Ta at the Σ3 symmetric tilt boundary with (111) boundary plane and [1-10] tilt axis in fcc Ir, 1 solute atom per 0.77 nm² by PBEsol (remark: only its sign in r2SCAN was checked against measurements) => Rice-Wang embrittlement energy per solute atom, signed negative for embrittlers and positive for cohesion enhancers, solute at its lowest-energy site on either fracture surface -0.28 eV
bare tetragonal SrTiO3(001), SrO-ended, ordered monolayer of the thiol C4H10S (R-SH → RS* + H*, R = butyl, H* on a surface anion) by optB88-vdW on rev-vdW-DF2 geometries (remark: not checked against measurements; a small difference, which magnifies errors; at one density or more, protons moved, so the layer isn't quite the equation's product) => grafting energy per additional molecule between grafting densities of 3.30 and 4.95 nm⁻² (negative = favourable) -1.3 eV
gallium(III) antimonide (F-43m), O substituting for Sb at the Ga core of a 30° Shockley partial, Burgers vector 1/6⟨112⟩, line along ⟨110⟩, glide plane (111), core structure: glide set, with its core atoms paired along the line, one defect per 17.3 Å of line by HSE06 on r²SCAN geometries (remark: the same calculation in r2SCAN missed its lab check in Si; includes the potential of a charged line, which depends on the cell; an electronic state is unsure) => dislocation binding energy with the Fermi level at the middle of the band gap, positive if attractive, defect charge -1 in the bulk and +1 at the dislocation core 1.08 eV, binding energy to the dislocation in charge state +1 (positive = attractive) 1.09 eV, binding energy to the dislocation in charge state -1 (positive = attractive) 0.69 eV
o-ZrO2 (Pca2₁, polar) with 1.56% of O sites vacant and uncompensated, (111) film, -2% biaxial strain, Zr32O63 supercell, uniform switching with O crossing the cation planes via Pbcm by r²SCAN+rVV10 (remark: this method missed its lab check; real films switch at far lower fields) => ideal coercive field from the steepest point of the switching energy profile, forward 12.1 MV/cm, homogeneous-switching coercive field from the path's steepest slope, backward 12.1 MV/cm